tetragonal BaTiO3 in P4mm, Pd on Ti's site / hybrid DFT (HSE06) (remark: the perfect host is probably unstable at 0 K) / nearest-neighbour Pd–O distance, charge state 0 1.96 Å / off-centre displacement of the Pd atom at charge 0 0.16 Å / nearest-neighbour Pd–O distance, charge state -1 2.03 Å / off-centre displacement of the Pd atom at charge -1 0.11 Å / nearest-neighbour Pd–O distance, charge state -2 2.17 Å / off-centre displacement of the Pd atom at charge -2 0.10 Å